{"compound": "cubic monocalcium silicate perovskite", "system": "(110) biaxial strain, ε = +1.5%", "method": "DFT-PBEsol", "lowest q = 0 optical phonon frequency ν_opt (minus sign if imaginary) [1/cm]": 186.7, "orientationally averaged electronic relative permittivity εr,∞": 3.865, "long-wavelength index of refraction (isotropic average)": 1.966, "observed": "unstrained CaSiO3 (wollastonite, P-1): refractive index 1.635 (single crystal, at 589 nm, mean index of biaxial crystal)"}
{"compound": "Bi4 O4 Se1 Te1", "space_group": "Cmmm, No. 65", "method": "DFT-HSE06", "calculated E_gap [eV]": 0.8}
{"compound": "Cl6 Rb1 Sb1 Zn1", "space_group": "P312, No. 149", "method": "r2SCAN0", "V/N [Å³ per atom]": 31}
{"compound": "Cu1 W4", "space_group": "I4/m, No. 87", "method": "PET-OMAD-S (machine-learned potential)", "V/N [Å³ per atom]": 15}
{"compound": "FeAuF6", "space_group": "R-3", "system": "-0.8% biaxial strain in the (10-10) plane", "method": "DFT-r2SCAN", "net magnetization [μB/atom]": 0.4}
{"compound": "Al3 In5 P8", "space_group": "R3m, No. 160", "method": "GFN1-xTB (tight binding)", "V/N [Å³ per atom]": 25}
{"compound": "Nb1 S6 Ta5", "space_group": "P-31m, No. 162", "method": "DFT-PBEsol", "DOS within ~0.4 eV of EF [states/eV per atom]": 0.564, "max. Γ phonon freq. (computed cell) [1/cm]": 394.2, "NbS–TaS mixing energy (P63/mmc endmembers as reference) [meV atom⁻¹]": -2.224}
{"compound": "Cd2Hg3STe4", "space_group": "Cm", "system": "-0.8% uniaxial strain along [010]", "method": "DFT-PBEsol", "lowest q = 0 optical phonon frequency ν_opt (minus sign if imaginary) [1/cm]": 19.48}